B20 nickel monosilicide (#198), Zn_Si, 1-in-16 replacement
functional: PBEsol
remark: doubtful: the average over energy may be far from the value at the Fermi level itself, and can even change the other way
average DOS within approximately ±0.4 eV of the Fermi level: 0.327 states/eV per atom